{"formula": "CI3F3Ge", "sg": "C2/m, #12", "xc": "DFT-LDA", "directionally averaged hole effective mass (harmonic mean) [m_0]": 1.771}
{"formula": "C18H16N2O4", "sg": "P-1, #2", "case": "at 3 GPa", "xc": "EV93", "directionally averaged hole effective mass (harmonic mean) [m_0]": 5.732}
{"formula": "C4H20Cl6Ir2O6", "sg": "P-1, #2", "xc": "r²SCAN+D3(BJ)", "remark": "doubtful", "directionally averaged hole effective mass (harmonic mean) [m_0]": 8.221}
{"formula": "C16H22Br6F2N2Si", "sg": "P-1, #2", "xc": "DFT-LDA", "remark": "doubtful", "directionally averaged hole effective mass (harmonic mean) [m_0]": 4.797}
{"formula": "CdCu2I4", "sg": "I-42m", "xc": "r2SCAN meta-GGA", "directionally averaged hole effective mass (harmonic mean) [m_0]": 0.706, "VRH shear modulus G [GPa]": 9.79, "Young's modulus (Voigt–Reuss–Hill average) [GPa]": 25.45, "single-crystal elastic constant C11 [GPa]": 30.63, "single-crystal elastic constant C12 [GPa]": 19.54}
{"formula": "C9H3Cl2NO2S", "sg": "C2/c, #15", "case": "at 4.5 GPa", "xc": "rVV10", "remark": "doubtful", "directionally averaged hole effective mass (harmonic mean) [m_0]": 3.642}
{"formula": "LuSbO4", "sg": "I41/a, #88", "xc": "r²SCAN+D3(BJ)", "remark": "doubtful", "directionally averaged hole effective mass (harmonic mean) [m_0]": 2.739}
{"formula": "IrSbP", "sg": "P21/c", "xc": "HSE06 hybrid DFT", "remark": "doubtful", "directionally averaged hole effective mass (harmonic mean) [m_0]": 0.333}